DFT results

| Compound | Space group | Case | Functional | Remark | Result |
|---|---|---|---|---|---|
| trigonal F6 Na2 Th1(112̄0) surface | P3̄1m, no. 162 | 5.6 Å film | r2SCAN+D3(BJ)-ATM+SOC | - | electron affinity 1.59 eV |
| rhombohedral C3 Mo2 Ti2 | R3̄m, no. 166 | N dopant on a C site (N_C) (next to 6 Ti), 1 in 12 | r2SCAN | - | substitution energy -2.20 eV |
| TiNbRu2 | P4/mmm | (110) surface, 4.3 Å film | PET-OMAD-S (machine-learned potential) | - | surface energy 2.19 J/m2 |
| Ni4 Pd1 | - | (110) film, about 9 Å thick ({100} on the underlying cubic axes), with Fe for the outermost Pd | PBEsol | - | work function 4.86 eV |
| Nb2VO6 | P42/mnm | neutral O vacancy (site 2 of 2), 36-atom cell, from the pure elements | PBEsol | not the ground state | formation energy 5.35 eV |
| orthorhombic Ag1 Na2 P1 | Cmcm, no. 63 | K dopant on a Na site (K_Na), 1 in 16 | SOGGA | doubtful: it includes the strain energy of another functional's geometry | substitution energy 0.23 eV |
| Na4AgI5 | R-3m | neutral I vacancy (site 1 of 3), 30-atom cell | WC | doubtful: the moment doesn't fit the electron count, so bands are partly filled on this k-mesh | net spin moment of the cell 0.875 μB; largest spin moment on one atom 0.107 μB |
| Ba2Sr2P2O | I4/mmm | - | HSE06 | - | computed band gap 1.28 eV |
| Ga2BN3 | Amm2 | - | DD-r2SCANH | - | computed band gap 4.21 eV |
| tetragonal Bi1 La4 Sb3 | I4/mmm, no. 139 | - | r2SCAN | doubtful: the average over energy may be far from the value at the Fermi level itself, and can even change the other way | density of states within about 0.4 eV of the Fermi level 0.123 states/eV per atom |
| tetragonal Ni8 Pb1 Sn3 Yb4 | P4/mmm, no. 123 | - | r2SCAN | doubtful | volume 17.1 Å³/atom |
| D019 Ti₃Al | - | neutral N interstitial (Nᵢ), 24-atom cell, Al-rich | TPSS | doubtful: it includes the strain energy of another functional's geometry | formation energy -3.74 eV |
| monoclinic F11 Na1 Ti1 Zr2 | C2/m, no. 12 | Cl dopant on a F site (Cl_F) (site 1 of 5), 1 in 22 | HSE06 | - | computed widest gap near the Fermi level 4.573 eV; computed gap between filled and empty levels 1.151 eV; net spin moment of the cell 4 μB; largest spin moment on one atom 1.686 μB |
| rhombohedral Cd6 Mg1 Se1 Te6 | R3m, no. 160 | Sb dopant on a Se site (Sb_Se), 1 in 4 | HSE06 | - | computed widest gap near the Fermi level 0.835 eV; computed gap between filled and empty levels 0.482 eV; net spin moment of the cell 1 μB; largest spin moment on one atom 0.322 μB |
| IrCo6Ni5 | Immm | - | PBEsol | - | formation energy 0.02 eV/atom |
| Ca5LaAg4Ga2 | Cmmm | close pair | r2SCAN | doubtful | interaction energy of the pair (negative for attraction) 0.020 eV |